First-principles data

F interstitial at the Ga core of the perfect 60° dislocation in cubic gallium arsenide GaAs (F-43m) (Burgers vector 1/2⟨110⟩, line along ⟨110⟩, glide plane (111), core structure: glide set, with a 5/7 ring and a single period, one defect per 16.0 Å of line) was studied in HSE06 on r2SCAN geometries (remark: not checked against measurements; includes the potential of a charged line, which depends on the cell), where its ε(+1/0) − E_VBM,bulk at the core equals 0.45 eV and its ε(0/-1) − E_VBM,bulk at the core equals 0.49 eV.

Within DFT-r2SCAN, interstitial Li at the perfect screw dislocation in GaP (F-43m) (Burgers vector 1/2⟨110⟩, line along ⟨110⟩, core structure: glide set, reconstructed with a double period, one defect per 15.4 Å of line) (remark: not checked against measurements) is found to have an ε(+1/0) − E_VBM,bulk at the core of 0.65 eV and an ε(0/-1) − E_VBM,bulk at the core of 0.88 eV.

Within HSE06 on r2SCAN geometries, B_i at a pure-edge threading dislocation with b = 1/3⟨11-20⟩ in hexagonal SiC (P6_3mc) (4H, Burgers vector b = 1/3⟨11-20⟩, dislocation line ∥ [0001], (1-100) glide plane, most stable core found, one defect every 10.1 Å along the dislocation) (remark: not checked against measurements) is found to have a bulk defect level (+1/-1) above Ev of 2.61 eV.

Within DFT-r2SCAN, substitutional O on the P site at the P-core 30° Shockley partial in cubic indium phosphide InP (F-43m) (Burgers vector 1/6⟨112⟩, line along ⟨110⟩, glide plane (111), core structure: glide set, with its core atoms paired along the line, one defect per 16.7 Å of line) (remark: not checked against measurements) is found to have a bulk defect level (+1/0) above Ev of 0.87 eV.